Simulation summary

[r²SCAN+rVV10 + transition-state theory with a kT/h prefactor] O_3≡Si• defect near the interface of SiO₂ on the polar faces of 4H-SiC, 4.6 Å into the amorphous SiO2 from interface 1, the Si face, (0001), of 4H-SiC against SiO2, total charge 0, reaction: Si• + H2 → Si-H + H (remark: one path at one site in one model; the same calculation in HSE06 missed its lab check): lg(kf/s⁻¹), ZPE-corrected, at 125 °C = 8.6, lg(kf/s⁻¹), ZPE-corrected, at 400 °C = 10.6
[optB88-vdW//rev-vdW-DF2] the reaction CH3N(C)CH2CH* → CH3N(C)CH2C* + H* on Al/Co-terminated CoAl(110) (remark: the same calculation in rev-vdW-DF2 missed its lab check; the program warned about an electronic state): reaction barrier measured from the adsorbed reactant = 0.12 eV
[RPA@r²SCAN on r²SCAN+rVV10 geometries] ZrO₂ in space group Pca2₁ (No. 29), (001) film, ε_biax = -2%, homogeneous ferroelectric switching, layer-swapping path (polar to spacer, spacer to polar) (remark: not checked against measurements): barrier height for polarization switching = 47.1 meV per formula unit
[harmonic transition-state theory on r²SCAN+rVV10//rev-vdW-DF2] the reaction CH3CH* + O* → CH2CH* + OH* on Ru(10-15) (remark: the same calculation in rev-vdW-DF2 missed its lab check on barriers): base-10 logarithm of the per-site forward rate constant in s⁻¹ at 200 °C and unit coverages = -3.0, base-10 logarithm of the per-site forward rate constant in s⁻¹ at 300 °C and unit coverages = -0.4, base-10 logarithm of the per-site forward rate constant in s⁻¹ at 400 °C and unit coverages = 1.5, base-10 logarithm of the per-site reverse rate constant in s⁻¹ at 300 °C and unit coverages = -1.2
[r2SCAN] substitutional Sn on Al sites at the θ-CuAl₂ (101)[010] symmetric tilt boundary, with 1.08 solute atoms per square nanometre (remark: a lower structure of the clean boundary exists): minimum Sn-Cu distance = 2.56 Å, minimum Sn-Al distance = 2.97 Å, Δδn (normal expansion, relative to clean GB) = 0.06 Å
[r²SCAN on HSE06 geometries] rutile GeO₂ in P4₂/mnm, Ge vacancy (V(Ge)), charge -2, spin 1, about Ci symmetry, nucleus: Ge with 6 O at 1.77 to 1.95 Å, 3.5 Å from the atom with the most spin, mean of 2 alike: germanium-73 quadrupole coupling constant (QCC) = 44.7 MHz, site spin magnetisation (Voronoi-cell integration) = -0.001 electrons
[harmonic transition-state theory on rev-vdW-DF2] NiSi(010) surface step SiHF₂(ad) → SiHF(ad) + F(ad) (Ni/Si-terminated, cell edges b < a < c) (remark: this method missed its lab check on barriers): lg(k_fwd/s⁻¹) at 200 °C = 10.8, lg(k_fwd/s⁻¹) at 300 °C = 11.1, lg(k_fwd/s⁻¹) at 400 °C = 11.3, base-10 logarithm of the per-site reverse rate constant in s⁻¹ at 300 °C and unit coverages = 6.8
[optB88-vdW//rev-vdW-DF2] an adlayer of CH3C on Si-terminated Mo5Si3(110), 1.01 nm² cell (remark: not checked against measurements): E_f per adsorbate at 9.9 nm⁻² (average, referenced to CH₄(g) and H₂(g)) = 2.17 eV
[B3LYP-D4/C-PCM with no outer waters] [Mn(C₃H₄N₂)(H₂O)₅]2+ (solvent: water), octahedral, sextet, ligand bound by 1 ring N, protonated at ring N; ligand, in any protonation state: pyrazole: maximum harmonic frequency ω_max = 3831 cm⁻¹
[LDA] Sc-doped wurtzite GaN with Sc on 16.7% of cation sites, confined to alternate (0001) planes, no applied stress, Ga₄₀Sc₈N₄₈ supercell, polarity inversion in 48 f.u. via the lowest-energy unconstrained route found (remark: not checked against measurements): barrier height for polarization switching = 102.5 meV per formula unit
[r²SCAN + SOC + Boltzmann transport with a constant mean free path] LuAuAl in P6̄2m, geometry optimized at the r²SCAN level (remark: the same calculation in r2SCAN missed its lab check; so anisotropic that a polycrystal's value can lie far from the mean): apparent carrier density 1/(e·abs(⟨RH⟩)) at 295 K = 1.43 ×10²² cm⁻³, Hall mobility per nm of mean free path at 295 K = 2.37 cm²/Vs
[PBE0-D3(BJ)/SMD//B3LYP-D4 with no outer waters] aqueous half-reaction [RuF(OH)(H2O)4]²⁺ + H⁺ + e⁻ ⇌ [RuF(H2O)5]²⁺ (remark: the same calculation in ωB97M-V/SMD missed its lab check; the method's mean absolute error on like measurements is 0.38 V): standard half-cell reduction potential versus SHE = 1.28 V
[r²SCAN+rVV10] hexacoordinate site on the (011̄2) face of GaF₃, reaction Ga* + 3 F* + Al(CH3)3(g) → Ga vacancy + GaF2(CH3)(g) + AlF(CH3)2(g) at a top Ga atom (originally bonded to 6 F), lateral cell area of 2.01 nm² (remark: this method missed its lab check on which materials etch): net reaction energy per atom removed = 3.05 eV
[harmonic transition-state theory on r²SCAN+rVV10//rev-vdW-DF2] reaction H2O* + O* → 2 OH* on Ni-terminated δ-Ni2Si(100) (axes b < a < c) (remark: the same calculation in rev-vdW-DF2 missed its lab check on barriers): base-10 logarithm of the per-site forward rate constant in s⁻¹ at 200 °C and unit coverages = 7.6, base-10 logarithm of the per-site forward rate constant in s⁻¹ at 300 °C and unit coverages = 8.2, base-10 logarithm of the per-site forward rate constant in s⁻¹ at 400 °C and unit coverages = 8.7, base-10 logarithm of the per-site reverse rate constant in s⁻¹ at 300 °C and unit coverages = 5.8
[rev-vdW-DF2 on r²SCAN+rVV10 geometries] Si₂₇C₁₈O₄₅H₅₄ model of porous organosilicate glass (SiCOH) with two methyls for every three silicon atoms, reaction Si-CH3 + HF → Si-F + CH4 of one molecule with one Si-CH3 bond, single typical site: bond length 1.84 Å, Si under attack with 3 O and 1 C neighbors, departing C with 3 H and 1 Si neighbors and angles to the bond of 110°, 111° and 112° (remark: barely checked against measurements; the glass is a bond-switching model; probably about 0.2 eV too low, to judge by coupled cluster on molecules): barrier height ΔE‡ relative to the infinitely separated molecule and glass = 1.43 eV, activation energy relative to the molecule's lowest-energy state next to the bond = 1.90 eV
[r²SCAN+rVV10] bare β-Si3N4(0001), reaction GaMe3 → GaMe2* + Me* (dissociative adsorption), 1.50 nm² cell: E_HOMO − E_vac of the slab before the reaction step = -6.21 eV, slab LUMO energy relative to vacuum before the reaction step = -3.33 eV, change in the cell's outward dipole (with the products adsorbed, from the surface before the step) = 0.51 e Å